Simulation summary

gaseous CoCl2⁺, quintet, cation of: cobalt dichloride; ωB97X-D3(BJ); Co–Cl distance (center to ligand) 2.026 Å; Cl–Co–Cl valence angle 180 deg
t-Hf0.5Zr0.5O2:Mg (P42/nmc) with 3.12% Mg on the cation sublattice and 1.56% charge-compensating V_O on the O sublattice, Zr16Hf15MgO63 SQS supercell, one configuration, matched to the polar phase's (001) plane at -1% biaxial strain, own lowest-energy orientation; r²SCAN+rVV10; effective coordination number around O 3.4; average bond distance of O to its bonded neighbors 2.139 Å
wurtzite AlN with Be on 25% of the cation sites and Sn on 25% of the cation sites, stress-free, one quasi-random Al24Be12Sn12N48 cell, single domain; DFT (PBEsol) (remark: not checked against measurements); e33 piezoelectric coefficient 1.63 C/m2; e31 piezoelectric coefficient -0.62 C/m2; e15 piezoelectric coefficient -0.29 C/m2; effective thin-film piezoelectric coefficient e31,f -1.17 C/m2
NHNH* dissociation to 2 NH* on Ru(0001); harmonic transition-state theory on rev-vdW-DF2 (remark: this method missed its lab check on barriers); log10 k_fwd (s⁻¹) at 200 °C 6.7; log10 k_fwd (s⁻¹) at 300 °C 7.9; log10 k_fwd (s⁻¹) at 400 °C 8.7; log₁₀(k_−1/s⁻¹), reverse step, per site with θ = 1 for each reacting adsorbate, T = 300 °C -12.1; log10 of the probability of reaction per surface impingement from the gas at 300 °C 0.0
one Mo adatom on Mo(110) with substitutional Ti at x = 0.25 in the first atomic layer; transition-state theory on r²SCAN+rVV10 (remark: not checked against measurements; the added element's arrangement is assumed); hopping rate per path in the easiest direction at 25 °C 1.2e-07 s⁻¹; hopping rate per path in the easiest direction at 100 °C 0.00094 s⁻¹; hopping rate per path in the easiest direction at 250 °C 25 s⁻¹; hopping rate per path in the easiest direction at 400 °C 7000 s⁻¹
6.25 cat% La-doped polar orthorhombic HfO2 (Pca21) with charge-compensating vacancies on 1.56% of the oxygen sites and dopants sequentially filling neighboring cation layers perpendicular to the c axis, Hf30La2O63 supercell, zero stress; DFT-LDA (remark: not checked against measurements); computed electronic band gap (counting any defect levels) 3.24 eV
WAl12 [Im-3], r2SCAN structure; PBEsol + Boltzmann transport with a constant mean free path (remark: the same calculation in r2SCAN missed its lab check); effective carrier density derived from the magnitude of the averaged Hall coefficient at 295 K 1.18 ×10²² cm⁻³; Hall mobility at 295 K normalized to a 1 nm mean free path 2.37 cm²/(V s)
Mo + Tl system (two neutral atoms in free space), most stable electronic state found, E = 0 for the dissociated atoms; scalar-relativistic PBE0 (remark: not checked against measurements); pair potential V(r) at r = 0.4 Å 7767.1 eV; pair potential V(r) at r = 0.45 Å 5420.1 eV; pair potential V(r) at r = 0.5 Å 3876.7 eV; pair potential V(r) at r = 0.6 Å 2136.3 eV; pair potential V(r) at r = 0.7 Å 1247.0 eV; pair potential V(r) at r = 0.8 Å 741.2 eV